amorphous HfO2 surface bearing 6.7 OH groups per nm², reaction O-[C3H9Si]* + Hf(MeCp)2Me2 → O-Hf(MeCp)2Me* + [C3H9Si]Me (Hf(MeCp)2Me2 = dimethylbis(methylcyclopentadienyl)hafnium) at a full inhibitor layer of (dimethylamino)trimethylsilane (bound by SiMe3(NMe2) + H* → SiC3H9* + C2H7N; 2.5 per nm²), less one molecule per cell,, slab cell with a surface area of 1.19 nm² | ωB97M-V//r2SCAN+rVV10 (remark: not checked against measurements; one patch of a glass that a learned potential made) | energy of the adsorbed products relative to the separated reactants: -0.13 eV | overall energy change of reaction from isolated reactants to isolated products: -1.08 eV
reaction Al(N(CH3)2)(CH3)* → Al(N(CH3)2)* + CH3* on Mo(110) | r2SCAN+rVV10//rev-vdW-DF2 (remark: this method puts whole depositions too far uphill) | ΔE of reaction with adsorbates at infinite separation: -0.22 eV
AlN(0001), with NH2 on three in four of the top Al atoms and NH3 on the rest, carrying the product of N-H* + Ru(EtCp)2 → N-Ru(EtCp)* + EtCpH, reaction Ru(EtCp)* + H2 → RuH* + EtCpH, slab cell with a surface area of 1.00 nm² | rev-vdW-DF2//r2SCAN+rVV10 (remark: not checked against measurements; the polar slab has an unscreened field; the precursor's own reaction is doubtful; the reference surface relaxed to a lower form) | energy of the adsorbed products relative to the separated reactants: 1.03 eV
surface reaction SiCl2CH3_ads → CH3_ads + SiCl2_ads over Ni(111) | optB88-vdW//rev-vdW-DF2 (remark: not checked against measurements) | ΔE of reaction with adsorbates at infinite separation: 0.21 eV
the reaction Ru(EtCp)(dmpd)* + H* → Ru(EtCp)* + Hdmpd* on Ru(0001), Hdmpd: 2,4-dimethyl-1,3-pentadiene, dmpd: 2,4-dimethylpentadienyl | optB88-vdW//rev-vdW-DF2 (remark: this method puts whole depositions too far uphill; an adsorbed state has a lower form, perhaps behind a barrier) | ΔE of reaction with adsorbates at infinite separation: -2.23 eV
reaction SiCH3* + H* → CH4* + Si* on Cu(111) | optB88-vdW//rev-vdW-DF2 (remark: not checked against measurements) | ΔE of reaction with adsorbates at infinite separation: 0.29 eV
elementary step Rh(CH2CHCH2)* + * → Rh(CH2CHCH)* + H* on Rh(111) | r2SCAN+rVV10//rev-vdW-DF2 (remark: this method puts whole depositions too far uphill; the slab's lower magnetic state isn't used) | ΔE of reaction with adsorbates at infinite separation: -0.37 eV
reaction W(CH3C(CH2)(CH3)N)((CH3)3CN)* → W((CH3)3CN)* + CH3C(CH2)(CH3)N* on Si-terminated tetragonal WSi2(112) | RPBE//rev-vdW-DF2 (remark: this method puts whole depositions too far uphill) | ΔE of reaction with adsorbates at infinite separation: -0.01 eV
splitting of surface-bound CHNH into surface-bound HCN and one hydrogen adatom on the silicon/titanium-terminated (131) face of C54 TiSi2 (a-axis shortest, c-axis longest) | r2SCAN+rVV10//rev-vdW-DF2 (remark: not checked against measurements; the surface itself rearranges) | ΔE of reaction with adsorbates at infinite separation: 0.46 eV
AlH(CH3)2Cl(ads) → AlH(CH3)2(ads) + Cl(ads) on Al-terminated γ-TiAl(110) | r2SCAN+rVV10//rev-vdW-DF2 (remark: this method puts whole depositions too far uphill; a bond is so stretched that an adsorbate may be little more than its pieces; the slab's lower magnetic state isn't used) | ΔE of reaction with adsorbates at infinite separation: 0.24 eV
amorphous Si3N4 with 4.3 NH2 and 4.3 NH per nm², reaction Mo(CO)6 → Mo(CO)5* + CO, 1.16 nm² cell | rev-vdW-DF2//r2SCAN+rVV10 (remark: not checked against measurements; its edge-sharing tetrahedra may be unusually reactive; one patch of a glass that a learned potential made; the slab has a lower form) | energy of the adsorbed products relative to the separated reactants: -0.25 eV | overall energy change of reaction from isolated reactants to isolated products: 0.04 eV | ΔE_des (gaseous product): 0.29 eV
hydroxylated α-Al2O3(0001) surface (15.3 bridging OH nm⁻²), reaction O-H* + (O)2MoF4* → (O)3MoF3* + HF (later ligand exchange; following O-H* + MoF6 → O-MoF5* + HF and then O-H* + O-MoF5* → (O)2MoF4* + HF; the grafted Mo is bonded to two O and one OH of the surface), lateral cell area of 1.37 nm² | RPBE//r2SCAN+rVV10 (remark: not checked against measurements) | energy change of reaction, final state = separated products: 0.32 eV | reaction energy to infinitely separated products (best site among those sampled): -0.56 eV | reaction energy with products still adsorbed: 0.17 eV | desorption energy of the volatile product: 0.15 eV
dissociation of adsorbed MoONCl into adsorbed MoOCl and N on Mo/N-terminated β-Mo2N(001) | rev-vdW-DF2 (remark: this method puts whole depositions too far uphill) | ΔE of reaction with adsorbates at infinite separation: -0.32 eV
hydroxylated rutile SnO2 (110) surface with terminal and bridging OH densities of 4.7 and 4.7 nm⁻² respectively, reaction O-H* + O-InMe2* → (O)2InMe* + CH4 (later ligand exchange; following O-H* + InMe3 → O-InMe2* + CH4; the grafted In is bonded to one O and one OH of the surface), lateral cell area of 1.29 nm² | HSE06-D3(BJ)//r2SCAN+rVV10 (remark: not checked against measurements; sensitive to the slab's thickness) | energy change of reaction, final state = separated products: -0.20 eV | reaction energy with products still adsorbed: -0.42 eV | desorption energy of the volatile product: 0.22 eV
the reaction Ti(N(CH3)2)2(NH3)* → Ti(N(CH3)2)(NH3)* + N(CH3)2* on N/Ti-terminated TiN(100) | optB88-vdW//rev-vdW-DF2 (remark: this method puts whole depositions too far uphill) | ΔE of reaction with adsorbates at infinite separation: 1.34 eV
α-cristobalite SiO2(101) with 4.9 single silanols per nm², reaction O-Sn(NMe2)3* + H → O-Sn(NMe2)2* + HNMe2 (ligand's removal by a hydrogen atom; following O-H* + Sn(NMe2)4 → O-Sn(NMe2)3* + HNMe2; the grafted Sn is bonded to one O of the surface), 1.63 nm² cell | r2SCAN+rVV10 (remark: not checked against measurements) | reaction energy after desorption of the gaseous product, relative to the separated reactants: -1.80 eV | energy of the separated products relative to the separated reactants, at the best site found: -1.98 eV | energy of reaction from isolated reactants to adsorbed products, before any product desorbs: -2.71 eV | desorption energy of the volatile product: 0.92 eV
amorphous Zr2Al2O7 network, reaction Al-O + NH3 → Al-NH2 + H-O of one molecule with one Al-O bond, local environment of one typical 1.85 Å bond: 6 O around the attacked Al, 2 Al and 1 Zr around the leaving O, whose remaining bonds make 111° and 114° with that bond | PBE0-D3(BJ) on r2SCAN+rVV10 geometries (remark: the same calculation in r2SCAN+rVV10 missed its lab check on reaction energies; a learned potential made the glass; other bonds change too; the search is unsure in glasses with a metal; the attacked bond doesn't fully break) | reaction energy relative to the gas-phase molecule and the pristine glass (negative = exothermic): 1.30 eV
reaction SiH2Cl* → SiHCl* + H* on Si-terminated ZrSi2(021) (axes c < a < b) | optB88-vdW//rev-vdW-DF2 (remark: not checked against measurements) | ΔE of reaction with adsorbates at infinite separation: -0.22 eV
H-terminated Si(100)-(2×1), one H per dimer atom, etch step (*Si)SiH3 + H(g) → *Si• + SiH4(g) (H• breaking the last Si-Si back bond; once the site has reacted with 2 H2), A = 1.18 nm² per surface cell | HSE06-D3(BJ)//r2SCAN+rVV10 with a ωB97M-V cluster correction (remark: not checked against measurements) | energy of reaction from the isolated reactants to the adsorbed products, without desorption: -1.62 eV
loss of chlorine from SiClN(C(CH3)(NCH3))(CH3)* to yield SiN(C(CH3)(NCH3))(CH3)* and Cl* on the Si-terminated (011) facet of IrSi (Miller indices for a unit cell with b < a < c) | rev-vdW-DF2 (remark: not checked against measurements) | ΔE of reaction with adsorbates at infinite separation: -0.02 eV
cyclo[CH(SiH2)CHCHCHCH]_ads → cyclo[CH(SiH)CHCHCHCH]_ads + H_ads at the Co/Si-terminated CoSi2(110) surface | optB88-vdW//rev-vdW-DF2 (remark: not checked against measurements) | ΔE of reaction with adsorbates at infinite separation: 0.25 eV
reaction Mo(N(CH3)2)4* → Mo(N(CH3)2)3* + N(CH3)2* on Si-terminated tetragonal MoSi2(112) | RPBE//rev-vdW-DF2 (remark: this method puts whole depositions too far uphill) | ΔE of reaction with adsorbates at infinite separation: -3.31 eV
Me-amd* + SiH* formation from SiHN(C(CH3)(NCH3))(CH3)* on (110)-oriented, Ru/Si-terminated RuSi in its CsCl-type phase, Me-amd: N,N'-dimethylacetamidinate | RPBE//rev-vdW-DF2 (remark: not checked against measurements) | ΔE of reaction with adsorbates at infinite separation: 0.45 eV
Si44N62H26 model of a-SiN:H with 20% hydrogen content, reaction Si-N + CH3OH → Si-OCH3 + H-N of one molecule with one Si-N bond, lowest value found among bonds of this type | r2SCAN+rVV10 (remark: this method missed its lab check on reaction energies; the glass is a bond-switching model; includes a lasting rearrangement of the glass) | reaction energy relative to the gas-phase molecule and the pristine glass (negative = exothermic): -1.31 eV
cleavage of hydrogen from surface-bound Ta(CH3)3Cl2, with Ta(CH2)(CH3)2Cl2 and H both staying adsorbed, on TaSi2(10-12) terminated by silicon | r2SCAN+rVV10//rev-vdW-DF2 (remark: this method puts whole depositions too far uphill) | ΔE of reaction with adsorbates at infinite separation: -0.77 eV
the reaction CH2CHCHCH2* → CH2CHCCH2* + H* on Ir(211) | rev-vdW-DF2 (remark: not checked against measurements) | ΔE of reaction with adsorbates at infinite separation: 0.20 eV
clean (111) facet of Pt, reaction [C2H4O]H* + MoO2Cl2 → [C2H4O]MoO2Cl* + HCl at a full inhibitor layer of ethanol (bound by EtOH → C2H5O* + ½ H2; 4.2 per nm²), slab cell with a surface area of 1.67 nm² | rev-vdW-DF2//r2SCAN+rVV10 (remark: not checked against measurements; the reference layer relaxed to a lower form) | energy of the adsorbed products relative to the separated reactants: -0.15 eV
Ta(CH3O)5* → Ta(CH3O)4* + CH3O* on Al-terminated Al3Ta(110) | r2SCAN+rVV10//rev-vdW-DF2 (remark: this method puts whole depositions too far uphill) | ΔE of reaction with adsorbates at infinite separation: -0.06 eV
decomposition of adsorbed CH4 to adsorbed CH3 and adsorbed H on silicon-terminated TiSi(210) (indexed with b < c < a) | r2SCAN+rVV10//rev-vdW-DF2 (remark: not checked against measurements) | ΔE of reaction with adsorbates at infinite separation: 0.43 eV
Re(0001) at a terrace loading of 5.7 Cl/nm², etch step *ReCl3 + *Cl → ReCl4(g) (the Re is an adatom, and takes Cl from the terrace), A = 1.05 nm² per surface cell | RPBE//r2SCAN+rVV10 (remark: not checked against measurements; the open-shell product is less sure) | reaction energy with the separated products as the final state: 2.06 eV | energy to desorb the gaseous product: 2.04 eV | desorption energy of the gaseous product from its lowest adsorbed form found: 2.28 eV
surface step SiF(ads) → F(ads) + Si(ads) on NiSi2(111) with Si termination | RPBE//rev-vdW-DF2 (remark: not checked against measurements) | ΔE of reaction with adsorbates at infinite separation: -0.66 eV
H-covered Si(001)-2×1, with one C atom in the nearest like top site that isn't bonded to the site, reaction H* + H* → H2(g) (recombinative desorption) at the two atoms of one dimer (Si-H and Si-H), 2.36 nm² cell | HSE06-D3(BJ)//r2SCAN+rVV10 with a ωB97M-V cluster correction (remark: not checked against measurements) | energy change of reaction, final state = separated products: 2.28 eV | reaction energy with products still adsorbed: 2.22 eV | desorption energy of the volatile product: 0.06 eV